PBEsol on r²SCAN geometries predicts that Mn_i diffusion in cubic Nb (#229) (remark: the same calculation in r2SCAN missed its lab check; a lower path may be missing) has an E_saddle,max − E_sub of 2.32 eV. optB86b-vdW on r²SCAN geometries gives Li_i diffusion in tetragonal Ta (#136) (remark: the same calculation in r2SCAN missed its lab check) an E_saddle,max − E_sub of 2.26 eV.